DFT results

LDA gives a (100)-oriented Nb6MoRu surface (I4/mmm) (11.3 Å thin film) a workfunction of 4.19 eV.
PBEsol predicts that the (0001) surface of Mg3YCu3 (P63/m) (10.9 Å film) has a workfunction of 3.75 eV.